We ran r2SCAN with spin–orbit coupling on FeCoGa2 (I4/mmm) and found that its MAE/V is -0.063 MJ/m³ and its MAE is -0.0095 meV per magnetic atom.

When MnRbH3 (P63/mmc, No. 194) is calculated with r2SCAN with spin–orbit coupling, the MAE/V is -0.080 MJ/m³ and the MAE is -0.041 meV per magnetic atom.

We ran r2SCAN with spin–orbit coupling on TaCo2Cu (P4/mmm) and found that its MAE/V is 0.53 MJ/m³ and its MAE is 0.080 meV per magnetic atom.

We ran r2SCAN with spin–orbit coupling on RhSr2O3 (Immm, No. 71) and found that its MAE/V is 1.65 MJ/m³ and its MAE is 0.92 meV per magnetic atom.